Simulation summary

- BF3 on the chlorinated monoclinic HfO2 (-111) surface (Cl: 2.3 terminal, 6.9 bridging per nm²), coverage 0.76 per nm², intact: r2SCAN+rVV10 sum of the net atomic Bader charges over the adsorbate -0.04 e, change in vacuum level on adsorption 0.10 eV
- H2 on I-precovered Rh(111) (6.0 I/nm²), 1.01 nm² cell: rev-vdW-DF2 Bader net charge Q_ads 0.03 e, work function change upon adsorption, ΔΦ -0.13 eV, upper end of the adsorbate's harmonic vibrational spectrum 2488 cm-1
- CH2C(O)CC(C)O adsorbed on Mo(110): rev-vdW-DF2 Bader net charge Q_ads -2.80 e, work function change upon adsorption at one adsorbate per 1.12 nm² -0.08 eV, upper end of the adsorbate's harmonic vibrational spectrum 3071 cm-1
- cyclo-C(O)CCHCHCH adsorbed on Cu(111): rev-vdW-DF2 Bader net charge Q_ads -1.08 e, work function change upon adsorption at one adsorbate per 0.9 nm² -0.28 eV, upper end of the adsorbate's harmonic vibrational spectrum 3103 cm-1
- HfCp(NMe2)3 adsorbed on bare cubic TaN(100), distorted, coverage 0.65 per nm², intact: r2SCAN+rVV10 (remark: the thin slab distorts; the surface is metastable, as it has a lower form; a bond of the surface opens) sum of the net atomic Bader charges over the adsorbate -0.31 e, adsorption-induced work function change -0.42 eV
- SiH2(NHtBu)2 adsorbed on α-cristobalite SiO2(101) with 4.9 single silanols per nm², coverage 0.61 per nm², intact: r2SCAN+rVV10 sum of the net atomic Bader charges over the adsorbate 0.14 e, change in vacuum level on adsorption -0.73 eV
- AlMe2(OiPr) adsorbed on Si(111), with one H on each top Si atom, coverage 0.87 per nm², intact: r2SCAN+rVV10 sum of the net atomic Bader charges over the adsorbate 0.00 e, change in vacuum level on adsorption 0.12 eV
- C2H2 on Si-precovered Ir(111) (16.5 Si/nm²), 1.03 nm² cell: rev-vdW-DF2 (remark: the surface itself rearranges; the layer has a lower arrangement that the search missed; the layer is metastable) Bader net charge Q_ads -2.28 e, work function change upon adsorption, ΔΦ -0.15 eV, upper end of the adsorbate's harmonic vibrational spectrum 3011 cm-1